Simulation summary

compound & symmetry & system & functional & remark & defect formation energy [eV] \\
\hline
Au1 Fe1 Sc2 & P4/mmm, No. 123 & Au_Fe[0] center, supercell size: 32 atoms, reference: pure elements & LDA & doubtful: it includes the strain energy of another functional's geometry & -1.13 \\
Ge2 Nb1 Si2 W1 & P4mm, No. 99 & V_Nb[0] center, supercell size: 24 atoms, reference: pure elements & r2SCAN & - & 4.25 \\
YFe2BSi & I4mm & neutral Fe vacancy, 25-atom cell, from the pure elements & MACE-MPA-0 (machine-learned potential) & - & 1.73 \\
TiMnIrGe & F-43m & neutral Ir vacancy, 32-atom cell, from the pure elements & r²SCAN+rVV10 & doubtful & 1.41 \\
S2 Se1 Te3 Zn6 & Cm, No. 8 & V_Te[0] center (site 3 of 3), supercell size: 36 atoms, reference: pure elements & PBEsol & - & 2.56 \\
Cu9 Zn2 Zr1 & C2/m, No. 12 & V_Cu[0] center (site 2 of 3), supercell size: 36 atoms, reference: pure elements & HSE06 & doubtful: it includes the strain energy of another functional's geometry & 0.83 \\
ordered Ga0.375Al0.625As & Cm, No. 8 & V_Al[0] center (site 4 of 4), supercell size: 32 atoms, reference: pure elements & LDA & doubtful: it includes the strain energy of another functional's geometry & 4.13 \\
Bi1 Ti7 & I4/mmm, No. 139 & V_Ti[0] center (next to 4 Bi and 8 Ti), supercell size: 32 atoms, chemical potential limit: Bi-rich & PET-OMAD-S (machine-learned potential) & - & 0.23 \\